Simulation summary

formula & symmetry & system & theory & remark & top zone-centre optical mode [cm-1] \\
\hline
CdHgZnS₃ & P3m1 & ε_biax = +2% in the (0001) plane & PBE & without LO-TO splitting & 300 \\